Simulation summary

According to r2SCAN, I trapped at a vacancy of Ni in Ni2Al3 (P-3m1) (I next to 4 Ni and 5 Al, one Al atom moved from its own site to a site of Ni) has a lowest of the three local vibrational mode energies of I (host atoms fixed) of 13 meV, an I vibrational energy ħω (middle of three modes, frozen host lattice) of 17 meV and a highest vibrational mode energy ħω of I (host atoms fixed) of 21 meV.